DFT results

At the r2SCAN level, a Ga atom (neighbours O at 1.86, 1.91, 1.93, 1.95 and 2.17 Å; nearest metal Ga at 2.76 Å) in InGaZnO4 in the amorphous state (quenched structure 8, no defects) (remark: not checked against measurements; a learned potential made the glass) shows an initial-state gallium 1s core-electron binding energy minus its mean value in the film without defects of 0.29 eV.